Relaxed structures from a DFT study of Bi on As's site at the As core of the 90° Shockley partial in GaAs (F-43m)

They can include metastable forms and reference structures, such as a clean host or a free molecule. Learned potentials proposed many of the starting structures, and made any amorphous part.

The defect in the dipole's cell (As287BiGa288, charge -3, net moment 1 μB), relaxed in r2SCAN:
576
Lattice="19.6274 -19.6999 0.0151 21.968 19.6999 -0.0305 0 0 16.0337" pbc="T T T"
As 20.429 -16.828 0.012
Ga 22.717 -16.002 0.012
As 22.616 -13.548 0.008
Ga 18.003 -12.705 0.01
As 10.978 -10.252 0.013
As 17.966 -10.244 0.008
Ga 20.284 -9.432 0.007
As 20.311 -6.975 0.009
As 27.157 -7.035 -0.001
Ga 29.468 -6.292 0.03
Ga 22.629 -6.153 0.007
Ga 8.588 -6.12 0.014
Ga 15.693 -6.136 0
As 29.487 -3.895 0.042
As 8.496 -3.662 0.016
As 22.744 -3.696 0.008
As 36.197 -3.735 0.004
Ga 3.806 -2.869 0.012
Ga 18.179 -2.865 0.005
Ga 25.071 -2.873 0.015
As 18.521 -0.421 0.006
Ga 1.121 0.414 0.024
Ga 20.849 0.418 0.001
As 28.211 2.845 0.03
As 21.146 2.869 0.002
As 35.458 2.873 -0.014
As 14.357 3.002 -0.008
Ga 30.674 3.526 0.048
Ga 23.49 3.694 0.012
Ga 16.639 3.759 0.001
As 30.626 6.048 0.012
As 16.708 6.194 0
As 23.589 6.155 0
Ga 19.003 7.001 -0.005
Ga 25.926 6.961 0.005
Ga 32.944 6.952 -0.008
As 12.127 9.419 -0.016
As 19.017 9.449 -0.007
As 25.948 9.428 -0.006
Ga 14.424 10.221 0.002
Ga 28.277 10.244 0.001
Ga 21.316 10.27 -0.011
As 14.391 12.654 0.02
As 21.273 12.724 -0.016
As 28.243 12.714 -0.012
Ga 16.66 13.517 -0.01
Ga 23.576 13.544 -0.017
As 23.469 15.999 -0.024
Ga 18.829 16.821 -0.021
Ga 31.721 -2.94 0.067
As 3.459 -0.417 0.079
Ga 7.906 0.398 0.059
As 31.363 -0.547 0.151
Ga 27.816 0.412 0.233
Ga 13.871 0.623 0.273
Ga 11.633 0.615 1.308
Ga 12.168 -6.051 1.942
As 12.229 -3.568 1.852
As 10.967 2.937 1.898
Ga 8.704 7.019 1.947
As 16.982 -16.809 2.015
Ga 19.281 -15.986 2.018
As 19.17 -13.532 2.014
As 26.046 -13.506 1.99
Ga 14.505 -12.701 2.016
Ga 21.472 -12.717 2.011
As 21.43 -10.264 2.01
As 28.305 -10.254 1.989
As 14.48 -10.229 2.007
Ga 30.618 -9.495 2.011
Ga 9.813 -9.396 2.023
Ga 16.808 -9.413 2.015
Ga 23.73 -9.439 2.009
As 30.602 -7.08 2.028
As 16.836 -6.95 2.02
As 23.747 -6.994 2.01
As 9.821 -6.9 2.013
Ga 26.053 -6.189 2.005
Ga 32.875 -6.231 2.036
Ga 19.171 -6.143 2.016
As 5.021 -3.674 2.024
As 19.292 -3.686 2.023
As 26.125 -3.75 2.016
Ga 21.633 -2.857 2.015
Ga 28.42 -2.942 2.019
Ga 35.052 -2.901 2.009
Ga 14.67 -2.808 1.979
As 21.94 -0.409 2.017
As 34.825 -0.445 1.973
Ga 17.484 0.413 2.031
Ga 24.303 0.408 2.001
Ga 39.306 0.437 1.982
As 31.944 2.744 2.044
As 4.238 2.871 2.002
As 17.714 2.871 2.003
As 24.653 2.863 2.004
Ga 20.022 3.7 2.006
Ga 27.045 3.669 2.038
Ga 34.237 3.676 2.004
Ga 6.491 3.755 1.963
Ga 13.21 3.826 1.968
As 27.095 6.141 2.011
As 34.158 6.148 1.992
As 13.269 6.243 1.998
As 20.128 6.158 1.998
Ga 29.46 6.907 2.019
Ga 15.571 7 2.003
Ga 22.441 6.985 2.001
As 15.573 9.435 2.007
As 22.47 9.445 1.995
As 29.468 9.408 2
Ga 17.862 10.259 1.995
Ga 24.787 10.268 1.995
As 17.82 12.705 1.991
As 24.756 12.731 1.99
Ga 20.106 13.536 1.987
Ga 27.075 13.562 1.995
As 19.998 15.987 1.978
Ga 22.278 16.819 1.978
As 21.986 19.277 1.987
As 32.822 -3.806 2.059
Ga 7.338 -2.793 2.063
As 28.936 -0.573 2.111
As 15.194 -0.399 2.058
Ga 32.467 0.281 2.115
Ga 4.652 0.423 2.069
As 7.033 -0.339 2.205
As 11.744 -0.361 3.633
Ga 11.179 -2.749 3.912
Ga 35.918 0.429 3.943
Ga 9.857 3.806 3.928
As 9.848 6.236 3.942
As 20.44 -16.822 4.024
Ga 22.73 -15.994 4.025
As 15.695 -13.523 4.018
As 22.621 -13.542 4.016
Ga 18.007 -12.707 4.02
Ga 24.911 -12.715 4.009
As 10.977 -10.265 4.022
As 24.867 -10.27 4.01
As 17.972 -10.249 4.015
Ga 27.163 -9.458 3.999
Ga 13.297 -9.387 4.004
Ga 20.288 -9.434 4.015
As 20.318 -6.979 4.015
As 27.16 -7.029 4.01
As 13.312 -6.897 3.983
Ga 29.463 -6.26 4.021
Ga 15.667 -6.107 4.022
Ga 22.632 -6.149 4.014
Ga 8.665 -6.006 4.023
As 29.463 -3.857 4.025
As 22.747 -3.699 4.016
As 36.22 -3.737 3.996
As 15.759 -3.641 4.032
As 8.691 -3.496 4.029
Ga 3.78 -2.88 4.018
Ga 25.067 -2.87 4.022
Ga 18.141 -2.848 4.022
As 3.452 -0.422 4.022
As 25.384 -0.431 4.01
As 38.237 -0.412 3.991
Ga 1.135 0.422 4.008
Ga 14.042 0.397 4.045
Ga 20.829 0.421 4.036
As 28.197 2.761 4.017
As 14.283 2.87 3.954
As 21.151 2.872 4.007
As 35.467 2.872 4.002
As 7.574 2.998 3.992
Ga 30.648 3.477 4.038
Ga 16.578 3.688 3.999
Ga 23.497 3.694 4.001
Ga 37.77 3.717 3.996
As 30.625 6.016 4.019
As 16.68 6.144 4.001
As 23.598 6.162 3.999
Ga 32.941 6.935 3.998
Ga 12.141 7.021 4.003
Ga 18.98 6.97 4
Ga 25.932 6.989 4.001
As 12.132 9.443 4.01
As 19.005 9.424 3.995
As 25.967 9.46 3.997
Ga 14.429 10.239 4.01
Ga 21.305 10.255 3.997
Ga 28.304 10.285 3.994
As 14.4 12.671 4.018
As 21.265 12.711 3.991
As 28.303 12.775 3.991
Ga 16.673 13.518 3.995
Ga 23.565 13.535 3.99
As 23.452 15.989 3.986
Ga 18.848 16.825 3.984
Ga 31.707 -2.961 4.063
As 31.41 -0.557 4.146
As 18.485 -0.404 4.082
Ga 27.768 0.279 4.061
Ga 8.072 0.609 4.292
Ga 10.307 0.603 5.332
As 34.863 -0.452 5.924
As 10.942 2.925 5.907
As 16.98 -16.818 6.035
Ga 19.28 -15.991 6.033
As 19.169 -13.534 6.027
As 26.046 -13.501 6.027
Ga 14.497 -12.711 6.017
Ga 21.473 -12.716 6.024
As 21.433 -10.261 6.02
As 28.31 -10.254 6
As 14.475 -10.239 6.005
Ga 30.611 -9.464 6.023
Ga 9.81 -9.4 6.021
Ga 16.804 -9.426 6.016
Ga 23.734 -9.43 6.011
As 16.839 -6.966 6.011
As 23.756 -6.983 6.018
As 30.601 -7.042 6.028
As 9.817 -6.906 6.025
Ga 19.172 -6.153 6.016
Ga 26.063 -6.167 6.013
Ga 32.888 -6.233 6.04
Ga 12.161 -6.054 6.006
As 4.996 -3.704 6.013
As 19.292 -3.699 6.013
As 26.151 -3.729 6.024
As 12.213 -3.566 6.005
Ga 21.629 -2.867 6.015
Ga 28.441 -2.866 6.005
Ga 35.076 -2.91 5.991
Ga 7.3 -2.814 6.013
As 28.975 -0.508 6.002
As 21.944 -0.42 6.018
Ga 24.272 0.418 5.995
Ga 39.327 0.429 5.998
As 4.235 2.877 6.018
As 17.689 2.868 6.01
As 24.635 2.868 6.003
Ga 13.234 3.714 5.97
Ga 20.011 3.69 6.004
Ga 27.022 3.666 5.982
Ga 34.226 3.653 6.017
Ga 6.498 3.758 6.021
As 27.085 6.141 5.997
As 34.149 6.131 6.002
As 13.261 6.16 5.987
As 20.12 6.152 6.005
Ga 29.44 6.925 5.994
Ga 8.71 7.011 5.963
Ga 15.555 6.974 6.003
Ga 22.436 6.975 6
As 15.57 9.416 6.007
As 22.465 9.436 6
As 29.46 9.419 5.997
Ga 17.863 10.24 5.999
Ga 24.779 10.262 5.996
As 17.828 12.685 5.99
As 24.744 12.72 5.994
Ga 20.11 13.532 5.997
Ga 27.063 13.54 5.989
As 20.006 15.986 5.99
Ga 22.288 16.823 5.997
As 22.032 19.288 6.006
As 32.845 -3.807 6.052
Ga 14.622 -2.78 6.058
As 6.752 -0.403 6.096
Ga 32.506 0.313 6.146
Ga 4.474 0.413 6.061
Ga 17.295 0.424 6.075
As 31.91 2.75 6.083
As 14.906 -0.33 6.199
As 10.196 -0.387 7.64
Ga 10.804 -2.775 7.913
Ga 27.703 0.351 7.857
Ga 35.911 0.369 7.932
Ga 9.873 3.774 7.926
As 20.442 -16.825 8.039
Ga 22.727 -15.994 8.034
As 15.675 -13.534 8.026
As 22.627 -13.537 8.027
Ga 17.994 -12.713 8.029
Ga 24.907 -12.675 8.018
As 10.97 -10.265 8.029
As 17.961 -10.252 8.025
As 24.875 -10.234 8.017
Ga 13.299 -9.423 8.011
Ga 20.28 -9.435 8.023
Ga 27.179 -9.429 8.003
As 20.308 -6.979 8.025
As 27.193 -6.99 8.014
As 13.339 -6.947 7.989
Ga 22.625 -6.153 8.021
Ga 29.498 -6.194 8.027
Ga 8.587 -6.119 8.029
Ga 15.686 -6.142 8.017
As 29.53 -3.755 8.018
As 36.219 -3.78 7.984
As 8.495 -3.661 8.033
As 15.81 -3.685 8.014
As 22.732 -3.699 8.025
Ga 3.809 -2.873 8.035
Ga 18.168 -2.868 8.02
Ga 25.051 -2.864 8.008
As 18.502 -0.423 8.017
As 25.341 -0.419 8.004
As 38.231 -0.432 7.997
Ga 20.822 0.423 8.002
As 28.141 2.811 7.992
As 35.445 2.817 8.013
As 7.631 2.878 8.001
As 21.14 2.872 8.011
As 14.36 2.999 8.008
Ga 30.56 3.564 8.022
Ga 23.484 3.696 8.002
Ga 37.747 3.704 8.009
Ga 16.641 3.759 8.015
As 30.594 6.069 8.006
As 9.842 6.206 7.96
As 16.709 6.196 8.012
As 23.585 6.158 8.007
Ga 32.926 6.936 8
Ga 12.141 6.982 7.986
Ga 19.004 6.999 8.011
Ga 25.918 6.975 7.996
As 12.134 9.408 7.99
As 19.017 9.447 8.01
As 25.943 9.438 8.001
Ga 14.428 10.219 8.012
Ga 28.276 10.243 8.003
Ga 21.318 10.265 8.006
As 14.397 12.651 8.026
As 21.275 12.719 8.004
As 28.243 12.713 8
Ga 16.677 13.483 7.992
Ga 23.578 13.54 8.004
As 23.472 15.995 8.001
Ga 18.841 16.804 7.994
Ga 31.838 -3.02 8.129
As 3.473 -0.419 8.111
Ga 1.142 0.417 8.068
Ga 7.907 0.397 8.077
Ga 13.876 0.62 8.29
As 32.37 -0.632 8.509
Ga 11.636 0.613 9.325
As 34.634 -0.6 9.772
As 12.228 -3.568 9.869
As 28.696 -0.458 9.905
As 10.969 2.935 9.914
As 16.983 -16.82 10.032
Ga 19.282 -15.988 10.038
As 19.167 -13.534 10.03
As 26.047 -13.508 10.005
Ga 14.457 -12.754 10.029
Ga 21.472 -12.715 10.028
As 14.454 -10.267 10.023
As 21.433 -10.26 10.024
As 28.302 -10.261 10.002
Ga 30.615 -9.515 10.006
Ga 9.81 -9.395 10.035
Ga 16.787 -9.438 10.03
Ga 23.736 -9.429 10.024
As 30.602 -7.101 10.004
As 16.822 -6.969 10.036
As 23.758 -6.98 10.022
As 9.819 -6.9 10.028
Ga 19.158 -6.155 10.03
Ga 26.067 -6.167 10.016
Ga 12.166 -6.051 9.958
As 5.023 -3.68 10.045
As 19.276 -3.696 10.038
As 26.15 -3.715 10.01
Ga 35.083 -3.006 9.993
Ga 21.613 -2.863 10.026
Ga 28.461 -2.919 10.025
Ga 14.669 -2.809 9.998
As 21.883 -0.411 10.027
Ga 24.219 0.427 9.992
Ga 39.276 0.423 10.012
As 4.244 2.869 10.021
As 17.717 2.873 10.02
As 24.62 2.872 10.012
Ga 34.135 3.551 10
Ga 20.026 3.7 10.023
Ga 26.999 3.695 9.989
Ga 6.495 3.754 9.98
Ga 13.213 3.822 9.985
As 34.092 6.062 10
As 13.272 6.238 10.012
As 20.129 6.159 10.018
As 27.077 6.16 10.004
Ga 29.438 6.928 10.02
Ga 8.704 7.013 9.961
Ga 15.574 6.996 10.017
Ga 22.445 6.981 10.016
As 15.575 9.43 10.021
As 22.471 9.442 10.014
As 29.46 9.422 10.011
Ga 17.864 10.254 10.016
Ga 24.789 10.262 10.014
As 17.819 12.699 10.013
As 24.757 12.725 10.011
Ga 20.105 13.528 10.008
Ga 27.077 13.556 10.012
As 19.996 15.979 10.002
Ga 22.276 16.815 10.002
As 21.968 19.272 10.015
Ga 32.888 -6.313 10.076
As 32.852 -3.901 10.137
Ga 7.34 -2.795 10.082
As 15.197 -0.4 10.079
Ga 4.662 0.422 10.095
Ga 17.485 0.415 10.052
As 31.69 2.754 10.067
As 7.04 -0.341 10.226
Ga 30.992 0.364 10.237
As 11.748 -0.361 11.652
Ga 27.596 0.444 11.844
Ga 11.18 -2.749 11.93
Ga 35.676 0.391 11.926
Ga 9.858 3.802 11.944
As 20.443 -16.827 12.038
Ga 22.732 -15.997 12.04
As 15.668 -13.549 12.028
As 22.618 -13.547 12.031
Ga 17.989 -12.724 12.031
Ga 24.908 -12.722 12.024
As 10.973 -10.265 12.034
As 17.961 -10.263 12.029
As 24.86 -10.278 12.024
Ga 27.156 -9.474 12.012
Ga 13.293 -9.391 12.018
Ga 20.279 -9.443 12.027
As 20.311 -6.985 12.027
As 27.149 -7.046 12.019
As 13.31 -6.9 11.998
Ga 29.467 -6.338 12.003
Ga 22.626 -6.154 12.023
Ga 15.665 -6.111 12.038
Ga 8.666 -6.007 12.04
As 29.465 -3.936 11.995
As 22.741 -3.699 12.022
As 36.203 -3.744 12.036
As 8.693 -3.498 12.047
Ga 3.78 -2.884 12.036
Ga 25.063 -2.874 12.012
Ga 18.139 -2.85 12.041
As 3.447 -0.426 12.04
As 25.301 -0.415 11.997
As 38.08 -0.427 11.953
Ga 1.127 0.416 12.026
As 35.407 2.845 11.994
As 14.285 2.872 11.974
As 21.152 2.872 12.03
As 28.128 2.861 12.008
As 7.576 2.995 12.008
Ga 16.582 3.688 12.018
Ga 23.495 3.699 12.025
Ga 37.739 3.688 11.991
As 16.681 6.144 12.02
As 9.847 6.231 11.957
As 23.599 6.163 12.022
Ga 32.933 6.936 12.011
Ga 12.139 7.016 12.015
Ga 18.982 6.971 12.021
Ga 25.937 6.976 12.026
As 12.128 9.435 12.015
As 19.003 9.426 12.02
As 25.969 9.45 12.018
Ga 14.433 10.207 12.035
Ga 21.305 10.252 12.018
Ga 28.304 10.282 12.018
As 21.263 12.708 12.014
As 28.304 12.772 12.011
Ga 16.666 13.508 12.021
Ga 23.565 13.529 12.011
As 23.451 15.984 12.006
Ga 18.828 16.821 11.996
As 15.758 -3.644 12.05
Ga 31.697 -3.051 12.124
As 18.484 -0.404 12.107
Ga 14.046 0.398 12.066
Ga 20.827 0.422 12.068
Ga 30.57 3.592 12.077
As 30.593 6.086 12.051
As 14.405 12.631 12.061
Ga 8.077 0.608 12.311
As 31.315 -0.648 12.441
Ga 10.31 0.603 13.351
Bi 28.896 -0.563 13.919
As 10.943 2.926 13.926
As 16.963 -16.822 14.029
Ga 19.27 -16.001 14.036
As 19.158 -13.544 14.037
As 26.042 -13.508 14.042
Ga 14.5 -12.706 14.033
Ga 21.463 -12.729 14.036
As 21.419 -10.275 14.034
As 28.303 -10.265 14.015
As 14.478 -10.234 14.019
Ga 23.719 -9.454 14.026
Ga 30.609 -9.485 14.033
Ga 9.812 -9.4 14.04
Ga 16.807 -9.424 14.031
As 30.587 -7.069 14.041
As 16.842 -6.964 14.027
As 23.727 -7.01 14.03
As 9.819 -6.905 14.041
Ga 19.175 -6.152 14.031
Ga 26.031 -6.22 14.027
Ga 12.163 -6.053 14.022
As 26.083 -3.783 14.028
As 4.997 -3.707 14.03
As 19.3 -3.697 14.029
As 12.215 -3.565 14.022
Ga 28.416 -3.179 14.031
Ga 21.639 -2.866 14.033
Ga 35.039 -2.921 14.037
Ga 7.3 -2.815 14.03
As 34.799 -0.461 14.015
As 21.968 -0.419 14.046
Ga 24.299 0.429 14.046
Ga 39.239 0.417 13.974
As 4.234 2.873 14.033
As 17.692 2.869 14.032
As 24.632 2.874 14.039
Ga 13.233 3.719 13.988
Ga 20.015 3.689 14.029
Ga 34.217 3.679 14.025
Ga 6.497 3.754 14.036
As 27.089 6.133 14.037
As 13.258 6.167 14.007
As 20.122 6.151 14.026
As 34.151 6.15 14.014
Ga 8.707 7.002 13.977
Ga 15.556 6.967 14.025
Ga 22.439 6.974 14.025
As 15.57 9.407 14.036
As 22.467 9.434 14.021
As 29.459 9.425 14.03
Ga 17.858 10.248 14.023
Ga 24.784 10.253 14.02
As 17.817 12.698 14.024
As 24.747 12.713 14.013
Ga 20.101 13.539 14.014
Ga 27.064 13.537 14.009
As 19.992 15.995 14.006
Ga 22.276 16.826 14.007
As 21.974 19.286 13.996
Ga 32.874 -6.263 14.069
As 32.821 -3.84 14.112
Ga 14.625 -2.779 14.077
As 6.753 -0.404 14.111
Ga 4.475 0.411 14.073
Ga 17.301 0.424 14.101
As 31.909 2.786 14.055
Ga 27.013 3.656 14.051
Ga 29.44 6.935 14.056
As 14.91 -0.329 14.22
Ga 32.51 0.365 14.275
As 10.195 -0.387 15.657
Ga 10.805 -2.775 15.931
Ga 9.872 3.776 15.944
As 15.689 -13.519 16.041
Ga 24.896 -12.691 16.034
As 24.858 -10.257 16.034
Ga 27.159 -9.462 16.02
Ga 13.309 -9.413 16.027
As 13.345 -6.939 16.005
As 15.818 -3.681 16.03
As 25.441 -0.426 16.021
As 38.209 -0.416 16.014
Ga 35.891 0.425 16.003
As 7.63 2.879 16.017
Ga 37.762 3.719 16.012
As 9.84 6.209 15.978
Ga 12.137 6.992 16.007
